Calculated properties

compound & space group & system & theory & remark & result \\
\hline
monoclinic Ni₂Co₂SiGe₃ & Pm & ε_[010] = -1%, uniaxial & MACE-MPA-0 (machine-learned potential) & - & energy relative to the unstrained cell 0.211 meV/atom; uniaxial stress, positive in tension -0.514 GPa \\
trigonal ordered Sn₀.₂₅Si₀.₇₅ & P3m1 & ε_[11̄00] = +3.6%, uniaxial & DFT (LDA) & - & energy relative to the unstrained cell 11.79 meV/atom; uniaxial stress, positive in tension 4.640 GPa \\
orthorhombic TiWO₄ & Cmmm & ε_[001] = +1.2%, uniaxial & PET-OMat-S (machine-learned potential) & doubtful: it relaxed to a cell whose proportions differ from the given one's by over 8% & energy relative to the unstrained cell 1.330 meV/atom; uniaxial stress, positive in tension 2.925 GPa \\
Hf3ZrO8 & Amm2 & -0.8% uniaxial strain along [100] & PET-OMat-S (machine-learned potential) & - & energy relative to the unstrained cell 0.554 meV/atom; uniaxial stress, positive in tension -1.896 GPa \\
4H-SiC & P63mc & -1.5% biaxial strain in the (0001) plane & GFN1-xTB (tight binding) & - & energy relative to the unstrained cell 8.038 meV/atom; mean in-plane stress, positive in tension -7.758 GPa \\
orthorhombic VTiO₄ & Cmmm & (001) plane strained biaxially by +3%, remaining dimensions unchanged & MACE-MPA-0 (machine-learned potential) & - & energy relative to the unstrained cell 19.75 meV/atom; mean in-plane stress, positive in tension 9.254 GPa \\
WS2 & - & sheet, +1.6% uniaxial strain in its plane, at right angles to a shortest lattice vector & DFT (PBEsol) & - & energy relative to the unstrained cell 3.265 meV/atom; uniaxial stress, positive in tension 2.262 N/m \\
tetragonal ZrZn₄Sb₂As₂ & P4/mmm & biaxially strained by -1.5% in the (001) plane & DFT (r2SCAN) & doubtful & energy relative to the unstrained cell 3.686 meV/atom \\
monoclinic ordered Ge₀.₇₅Si₀.₂₅ & Cm & biaxially strained by +1.5% in the (001) plane & GFN1-xTB (tight binding) & - & energy relative to the unstrained cell 4.118 meV/atom; mean in-plane stress, positive in tension 1.803 GPa \\
rhombohedral Zn₅Mg₂O₇ & R3m & (101̄0) plane strained biaxially by +1%, remaining dimensions unchanged & DFT (PBEsol) & - & energy relative to the unstrained cell 2.035 meV/atom; mean in-plane stress, positive in tension 3.012 GPa \\
B20 RuGe & - & biaxially strained by -1.5% in the (001) plane & PET-OMat-S (machine-learned potential) & - & energy relative to the unstrained cell 4.148 meV/atom; mean in-plane stress, positive in tension -3.037 GPa \\
rhombohedral Nb₄CN₃ & R3̄m & shear strain of +4.5% between the [0001] and [11̄00] directions & PET-OMAD-S (machine-learned potential) & - & energy relative to the unstrained cell 12.19 meV/atom; shear stress 7.833 GPa \\
SnZrS₂Se₂ & - & sheet, ε_biax = +3% in plane & PET-MAD-S 1.6 (machine-learned potential) & - & energy relative to the unstrained cell 17.67 meV/atom; mean in-plane stress, positive in tension 2.192 N/m \\
Pb5STe4 & I4/mmm & +1.5% biaxial strain in the (001) plane & PET-OMat-S (machine-learned potential) & - & energy relative to the unstrained cell 4.548 meV/atom; mean in-plane stress, positive in tension 1.372 GPa \\
tetragonal Zn₂CdS₃ & I4̄m2 & (001) plane strained biaxially by +2%, remaining dimensions unchanged & DFT (PBE) & - & energy relative to the unstrained cell 7.135 meV/atom; mean in-plane stress, positive in tension 2.512 GPa \\
monoclinic Mo₃TaS₇Te & Cm & biaxially strained by -1.5% in the (100) plane & r2SCAN+D3(BJ) & - & energy relative to the unstrained cell 7.316 meV/atom; mean in-plane stress, positive in tension -3.970 GPa \\
rhombohedral Cs₆OCl₄ & R3̄c & biaxially strained by -2% in the (0001) plane & DFT (PBE) & - & energy relative to the unstrained cell 2.490 meV/atom; mean in-plane stress, positive in tension -0.459 GPa \\
Ni3PdSi4 & Pm & -1.2% uniaxial strain along [010] & MACE-MPA-0 (machine-learned potential) & - & energy relative to the unstrained cell 0.379 meV/atom; uniaxial stress, positive in tension -0.791 GPa \\
CoBr₂ (cobaltous bromide) & - & sheet, ε = +2.4% along the shortest lattice translation, zero transverse strain & PET-OMat-S (machine-learned potential) & - & energy relative to the unstrained cell 2.440 meV/atom; uniaxial stress, positive in tension 0.786 N/m \\
BiSbS₃ & - & sheet, ε_biax = +3% in plane & PET-MAD-S 1.6 (machine-learned potential) & - & energy relative to the unstrained cell 12.27 meV/atom; mean in-plane stress, positive in tension 2.298 N/m \\
wurtzite InSb & P63mc & -1.5% uniaxial strain along [1-100] & DFT (PBEsol) & - & energy relative to the unstrained cell 1.269 meV/atom; uniaxial stress, positive in tension -0.819 GPa \\
rhombohedral LaRbAsCl & R3m & biaxially strained by +1% in the (0001) plane & DFT (PBE) & - & energy relative to the unstrained cell 0.943 meV/atom; mean in-plane stress, positive in tension 0.564 GPa \\
CuTe2Cl & - & sheet, +3.6% biaxial strain in its plane & DFT (PBEsol) & - & energy relative to the unstrained cell 8.692 meV/atom; mean in-plane stress, positive in tension 0.796 N/m \\
InAlP2 & P-4m2 & -1% uniaxial strain along [001] & DFT (r2SCAN) & - & energy relative to the unstrained cell 0.501 meV/atom; uniaxial stress, positive in tension -0.717 GPa \\